## monoclinic Sc6GeP2Te3 (No. 12)
DFT-r2SCAN results
NN Sc–P separation: 2.64 Å
NN Sc–Ge separation: 2.70 Å
NN Sc–Te separation: 2.95 Å

## KSr2YBr8 (P2/m)
r²SCAN+rVV10 results
Sr quadrupolar coupling magnitude: 14.5 MHz
highest nuclear quadrupole resonance frequency of strontium: 2.28 MHz
principal component of the electric field gradient at the yttrium site: 3.77 ×10²¹ V/m²
η of the EFG at Y: 0.02